Calculated properties

Formula  Case  Method  dav(Fe–O_carboxyl) [angstrom]  Mean iron–oxygen distance for inner-sphere water ligands [angstrom]  Number of solute–H···OH₂ hydrogen bonds to the outer waters  Number of hydrogen bonds accepted from outer-sphere water molecules
aqueous [Fe(C7H5O2)(H2O)5]²⁺  octahedral, sextet, ligand bound by 1 carboxyl O; ligand, in any protonation state: benzoate  B3LYP-D4/C-PCM with 12 explicit outer waters  1.961  2.052  9  1